Calculated properties

At the r²SCAN level, Hf₅TaC₆ [No. 12] shows a volume of 12.2 Å³/atom.